C1 Cl6 Cs1 La3 (C2/m, monoclinic) | r2SCAN+rVV10 shifted to the HSE06 gap | theoretical onset–gap separation (E_onset − E_gap): 0.16 eV | direct absorption edge (α = 10 μm⁻¹): 1.01 eV | coefficient of direct absorption for 589 nm light: 2.2 per μm | theoretical maximum power conversion efficiency of a 0.5 μm thick solar cell from direct absorption: 19.4 %
thallium oxyfluoride (Pnma, orthorhombic) | r2SCAN shifted to the HSE06 gap | theoretical onset–gap separation (E_onset − E_gap): 0.51 eV | direct absorption edge (α = 10 μm⁻¹): 3.16 eV | coefficient of direct absorption for 589 nm light: 0.026 per μm | theoretical maximum power conversion efficiency of a 0.5 μm thick solar cell from direct absorption: 14.0 %
C₁₀H₁₂Cl₂CuO₆ (C2/c, monoclinic) | r2SCAN+rVV10 shifted to the HSE06 gap | theoretical onset–gap separation (E_onset − E_gap): 0.11 eV | direct absorption edge (α = 10 μm⁻¹): 3.00 eV | coefficient of direct absorption for 589 nm light: 0.0055 per μm | theoretical maximum power conversion efficiency of a 0.5 μm thick solar cell from direct absorption: 11.9 %
Hf1 N2 Np1 Te1 (P2₁/m, monoclinic) | r2SCAN shifted to the HSE06 gap | theoretical onset–gap separation (E_onset − E_gap): 0.15 eV | direct absorption edge (α = 10 μm⁻¹): 1.98 eV | coefficient of direct absorption for 589 nm light: 19 per μm | theoretical maximum power conversion efficiency of a 0.5 μm thick solar cell from direct absorption: 27.5 %
Cu6 Nb1 S8 Ta1 (P4̄m2, tetragonal) | r2SCAN shifted to the HSE06 gap | theoretical onset–gap separation (E_onset − E_gap): 0.50 eV | direct absorption edge (α = 10 μm⁻¹): 3.34 eV | coefficient of direct absorption for 589 nm light: 0.00 per μm | theoretical maximum power conversion efficiency of a 0.5 μm thick solar cell from direct absorption: 3.1 %
proustite silver thioarsenite | r2SCAN shifted to the HSE06 gap | theoretical onset–gap separation (E_onset − E_gap): 0.67 eV | direct absorption edge (α = 10 μm⁻¹): 3.02 eV | coefficient of direct absorption for 589 nm light: 0.00 per μm | theoretical maximum power conversion efficiency of a 0.5 μm thick solar cell from direct absorption: 7.4 %
Hg1 K4 P2 (R3̄m, rhombohedral) | r2SCAN+rVV10 shifted to the HSE06 gap | theoretical onset–gap separation (E_onset − E_gap): 0.59 eV | direct absorption edge (α = 10 μm⁻¹): 2.54 eV | coefficient of direct absorption for 589 nm light: 0.44 per μm | theoretical maximum power conversion efficiency of a 0.5 μm thick solar cell from direct absorption: 14.3 %
digallium pentatelluride (Cc, monoclinic) | r2SCAN+rVV10 shifted to the HSE06 gap | theoretical onset–gap separation (E_onset − E_gap): 0.11 eV | direct absorption edge (α = 10 μm⁻¹): 1.66 eV | coefficient of direct absorption for 589 nm light: 24 per μm | theoretical maximum power conversion efficiency of a 0.5 μm thick solar cell from direct absorption: 29.6 %